DFT results

crystal  space group  theory  heat of formation [eV/atom]
CdO6PdSr3  R-3c, #167  r2SCAN  -2.16
Mo4Sc2Si5  Ibam, #72  r2SCAN  -0.65
N2Sc3Sn2Zr  P3m1, #156  r2SCAN  -1.37
Br6Cs3Sb  P42/m, #84  r2SCAN+rVV10  -1.56
AtCd2Sb  I-42d, #122  r2SCAN+rVV10  -0.20
Na4O16ThW4  I41/a, #88  r2SCAN  -2.58
F8O5Y6  C222, #21  r2SCAN  -4.20
F6NaTl2Tm  C2/m, #12  r2SCAN  -3.17
Br6Cs2CuY  Fm-3m, #225  r2SCAN+rVV10  -1.78
C10H16N2O7  P1  r2SCAN+rVV10  -0.54
BaLaLiS3  Pnma, #62  r2SCAN  -2.28
In3MnNa3O8  R-3m, #166  r2SCAN+U  -1.93
CaIrSn5  P4/mmm, #123  r2SCAN  -0.27
AgGa2Pd8  C2/m, #12  r2SCAN  -0.33
Cr5LiS8  Cm, #8  r2SCAN  -1.08
AlCa2Ir2Zn  Ibam, #72  r2SCAN  -0.56
BaIr2N2Sr  P-4m2, #115  r2SCAN  -0.69
Ba2Bi3Pt4Sn  P-4m2, #115  r2SCAN+rVV10  -0.71
BiBr6CaRb  P312, #149  r2SCAN+rVV10  -1.58
DyIO6Sr  P-31c, #163  r2SCAN  -2.09
AgCu4(AsO4)3  C2/c  r2SCAN+U  -1.13
Rb3Ca2NpSe6  C2/m  r2SCAN+rVV10  -1.74
ZnC4O4·2H2O  C2/c  r2SCAN  -0.86
Ba2Ga6IrRh  C2/m, #12  r2SCAN  -0.60
CrFe3P4  Pm  r2SCAN  -0.44
AsMnTi  P-62m, #189  r2SCAN  -0.73
Li4NpTe8Y3  R-3m, #166  r2SCAN+rVV10  -1.47
KBa2ReN4  P21  r2SCAN  -0.91
Mo2O8PbTl2  R-3m, #166  r2SCAN  -1.79
As3Li2OTh2  P4/nmm, #129  r2SCAN  -1.75
Ba2Li2O6U  R-3m, #166  r2SCAN  -2.97
CLa2MgY  P4/mmm, #123  r2SCAN  -0.17